Computed values

RbBiZnO$_{3}$ [P2$_{1}$/m] / r2SCAN / density of states effective mass for electrons: 1.3 m_e / CB effective density of states at room temperature: 3.5e+19 cm^-3 / energy separation between the two lowest conduction bands: 0.81 eV / hole mass: 6.8 m_e / density of states effective mass of holes: 11 m_e / 300 K effective density of valence-band states N$_{V}$: 8.6e+20 cm^-3
LAH [I4$_{1}$/a] / r2SCAN+rVV10 / density of states effective mass for electrons: 1.0 m_e / CB effective density of states at room temperature: 2.7e+19 cm^-3 / energy separation between the two lowest conduction bands: 0.48 eV / hole mass: 2.7 m_e / density of states effective mass of holes: 5.3 m_e / 300 K effective density of valence-band states N$_{V}$: 3.1e+20 cm^-3
C16H15BrN2OS2 [P-1] / r2SCAN+rVV10 / density of states effective mass for electrons: 4.9 m_e / CB effective density of states at room temperature: 2.7e+20 cm^-3 / energy separation between the two lowest conduction bands: 0.18 eV / hole mass: 17 m_e / density of states effective mass of holes: 8.3 m_e / 300 K effective density of valence-band states N$_{V}$: 6e+20 cm^-3
C$_{5}$H$_{6}$Br$_{2}$N$_{2}$O$_{2}$ [Pnma] / r2SCAN+rVV10 / density of states effective mass for electrons: 8.4 m_e / CB effective density of states at room temperature: 6.1e+20 cm^-3 / energy separation between the two lowest conduction bands: 0.00 eV / hole mass: 2.4 m_e / density of states effective mass of holes: 2.6 m_e / 300 K effective density of valence-band states N$_{V}$: 1e+20 cm^-3
NaPdAlF6 [P-31c] / r2SCAN / density of states effective mass for electrons: 22 m_e / CB effective density of states at room temperature: 2.7e+21 cm^-3 / E(next same-spin CB) − E(lowest CB): 0.00 eV / ΔE from CBM to opposite-spin CBM: 2.75 eV / hole mass: 19 m_e / density of states effective mass of holes: 17 m_e
cesium ferrate(VI) [Pnma] / r2SCAN+U / density of states effective mass for electrons: 6.1 m_e / CB effective density of states at room temperature: 3.7e+20 cm^-3 / E(next same-spin CB) − E(lowest CB): 0.00 eV / ΔE from CBM to opposite-spin CBM: 0.22 eV / hole mass: 13 m_e / density of states effective mass of holes: 10 m_e
CsAuSe$_{2}$ [Cmcm] / r2SCAN+rVV10 / density of states effective mass for electrons: 1.5 m_e / CB effective density of states at room temperature: 4.6e+19 cm^-3 / energy separation between the two lowest conduction bands: 0.00 eV / hole mass: 1.3 m_e / density of states effective mass of holes: 3.3 m_e / 300 K effective density of valence-band states N$_{V}$: 1.5e+20 cm^-3
arachno-tetraborane [P2$_{1}$/c] / r2SCAN+rVV10 / density of states effective mass for electrons: 1.2 m_e / CB effective density of states at room temperature: 3.5e+19 cm^-3 / energy separation between the two lowest conduction bands: 0.19 eV / hole mass: 5.1 m_e / density of states effective mass of holes: 6.1 m_e / 300 K effective density of valence-band states N$_{V}$: 3.7e+20 cm^-3